Simulation summary

non-crystalline InGaZnO<sub>4</sub>, H atom (neighbours Zn at 1.65 Å (which has 3 O), Zn at 1.71 Å (3 O); nearest O at 2.92 and 3.00 Å) at an O vacancy holding one H (charge +1; as H on metal; the missing O was bonded to 1 Ga and 3 Zn; nearest metals Zn at 1.8 Å, Zn at 1.9 Å, Zn at 2.6 Å, Ga at 3.0 Å and In at 3.4 Å) / HSE06 on r2SCAN geometries (remark: such values missed their lab check, which had only other elements; a learned potential made the glass; the sign means little, as η is near 1) / ²H quadrupole coupling constant C_Q 0.044 MHz / EFG tensor asymmetry 0.90